Calculated properties

Within HISS, the (010) surface of Hg3Zn2SeTe4 [Imm2] (8.9 Å film) is found to have an ionization energy of 5.63 eV. P substituting for S (site 1 of 3) in a sheet of In2Ga2S3Te3 (1 in 6) was studied in HSE06 (remark: doubtful: it includes the strain energy of another functional's geometry), where its energy of substitution equals 1.76 eV. Within HSE06, the (110) surface of RhPdZnAl [P4mm] (6.4 Å film) is found to have a computed bandgap energy of 0.00 eV. The (100) surface plane of Fe1 Pt2 Ti1 [No. 139] (slab thickness = 7.7 Å) was studied in PET-OMat-S (machine-learned potential), where its E_surf equals 2.19 J/m^2. Within HSE06, CuAu11Si2 [Cm] (close pair) (remark: doubtful: it includes the strain energy of another functional's geometry) is found to have a binding energy E_b of the defect pair (negative for attraction) of 0.105 eV. Within MVS, the (101̄0) surface plane of Co1 Zn1 Zr1 [No. 189] (slab thickness = 5.9 Å) is found to have a density of electronic states g(E) within roughly 0.2 eV on either side of the Fermi level of 0.857 states/eV per atom. A film with its surfaces parallel to the (001) planes of Ba2 Co1 N2 (ca. 13 Å thick, in the ordered crystal's own setting) was studied in r²SCAN, where its computed bandgap energy equals 0.00 eV. Within HSE06, a neutral vacant Cu site (Va(Cu)) (site 1 of 2) in Cu4 Pt7 [No. 2] (33-atom supercell, Cu-rich conditions) (remark: doubtful: it includes the strain energy of another functional's geometry) is found to have a defect formation enthalpy ΔH_f of 1.44 eV. Within HSE06, Hf2ZrIn3 [Cmmm] is found to have a density of electronic states g(E) within roughly 0.2 eV on either side of the Fermi level of 0.471 states/eV per atom. Mg2In9Ga [P4/mmm] was studied in r²SCAN, where its a-axis lattice constant equals 4.582 angstrom and its length of lattice vector c equals 13.87 angstrom. Within r²SCAN, a Mo-on-Ta substitution (Mo(Ta)) in C4 Nb2 Ta1 Ti1 [No. 123] (substituted fraction x = 1/4) is found to have a density of electronic states g(E) within roughly 0.4 eV on either side of the Fermi level of 0.339 states/eV per atom. Within PBEsol, neutral antisite Si on the Ni sublattice (Si(Ni)) in MnP-type nickel monosilicide [No. 62] (32-atom supercell, Si-rich conditions) is found to have a defect formation enthalpy ΔH_f of 1.59 eV.